Calculated properties

Within PBEsol ΔSCF on r2SCAN+rVV10 geometries, a surface O atom (bonded to Si, and to C of the adsorbate; 2.1 Å below the adsorbate-free surface's top heavy atom) beside reacted acetone (inserted into a surface Si-O bond) on a-SiO2 with OH coverage of 4.1 nm⁻² (coverage 0.69 per nm²) (remark: its lab check passed, but had no case like this; one small patch, and a learned potential made the glass; the surface is metastable, as it has a lower form; other products may be lower) is found to have a core-level O 1s binding energy (from the vacuum level of the adsorbate-free surface, calibrated to one measured line) of 538.13 eV and a core-level O 1s binding-energy shift (relative to the substrate's own line) of -0.03 eV.